Simulation summary

Compound & Symmetry & System & Functional & Result \\
\hline
Ge5 Si1 & P2$_{1}$/m & (001) slab, 9.7 Å slab, dangling bonds saturated with H & hybrid DFT (HSE06) & calculated E$_{gap}$ 1.29 eV \\
Cu1 Hf4 Rh1 Ti3 Zr3 & R3m & - & DFT (r2SCAN) & near-Fermi-level density of states (DOS, window half-width ≈ 0.4 eV) 1.128 states/eV per atom \\
Al5 Cu7 Zr1 & Cm & neutral V$_{Cu}$ defect (site 2 of 3), 26 atoms per supercell & DFT (r2SCAN) & average outward breathing displacement of the defect's nearest neighbours -0.025 Å; largest displacement magnitude among host-lattice atoms 0.082 Å \\
monoclinic ZnWO$_{4}$ & - & Co$_{Zn}$ defect, substitution level 1/8 & hybrid DFT (HSE06) & calculated maximum bandgap in the neighbourhood of the Fermi energy 3.788 eV; calculated occupied-unoccupied gap 3.788 eV; total spin magnetic moment of the cell 3 Bohr magnetons; maximum local spin moment 2.706 Bohr magnetons \\